Calculated properties

Li5CuSi2 (P-4m2, #115) by isotropic Eliashberg theory in r²SCAN → isotropic Eliashberg Tc 0.2 K
TaMoPt4 (Pmmm, #47) by r²SCAN, from the optical spectrum → free-carrier plasma frequency ωp 5.84 eV
RuTe2 (Pa-3, #205), temperature: 300 by DFT-r2SCAN → τ_4ph⁻¹/τ_tot⁻¹ for heat-carrying modes (r2SCAN-BTE, T = 300 K) 5 %, phonon MFP at 50% of cumulative κL at room temperature from the Boltzmann transport equation with r2SCAN 58.4 nm
MgTi4C2S (P-6m2, #187) by DFT-r2SCAN → lowest principal resistivity ρ_min at room temperature (phonon scattering only) 15.18 μΩ cm, ratio of the resistivity along the least conductive direction to that along the most conductive 4.64, electrical resistivity due to phonon scattering at 77 K, calculated with Ziman's formula and the r2SCAN functional 1.71 μΩ cm, temperature coefficient of the phonon-limited resistivity at room temperature in r2SCAN 0.42 % per K, r2SCAN Drude scattering time τ at room temperature 25.6 fs, ħω_p (r²SCAN) 3.05 eV
Sc3Ti2N5 (R-3m, #166) by DFT-r2SCAN → net magnetization 0.0 μ_B/atom
SrIr2As2 (P3_221, #154) by DFT-r2SCAN → E_f -0.7 eV atom⁻¹
MgP2O6 (P-31m, #162), temperature: 300 by Boltzmann equation in PET-MAD (on a structure that the potential relaxed and DFT didn't) → Tr(κL)/3 at room temperature (BTE, ML interatomic potential) 34.00 W/m-K, lattice thermal conductivity along the most conductive direction at room temperature from the Boltzmann transport equation with a machine-learned potential 43.80 W/m-K, LTC in the most thermally resistive direction at room temperature from the phonon Boltzmann equation with MLIP force constants 14.2 W/m-K, max/min LTC anisotropy at room temperature (MLIP-BTE) 3.08, isotopically pure mean κL at room temperature (MLIP, BTE) 34.70 W/m-K, MLIP-BTE average phonon linewidth normalized by frequency at room temperature 0.7 %
Li2LaInTe4 (I-42m, #121) by r²SCAN+rVV10 → net magnetization 0.0 μ_B/atom
Lu(BF4)F2 (P-4, #81) by DFT-r2SCAN → cell volume per atom 14 Å³/atom
ScAl3O6 (P1, #1) by r²SCAN, of the electrons alone, at long wavelengths → optical refractive index 1.637, optical anisotropy Δn 0.066
Co2B (I4/mcm) by r²SCAN+rVV10 → net magnetization 0.9 μ_B/atom [experiment: saturation moment per atom 0.507 μB (Al2Cu type, bulk magnetic measurements)]
GeSF2 (Cmc2_1, #36) by r²SCAN+D4 → net magnetization 0.0 μ_B/atom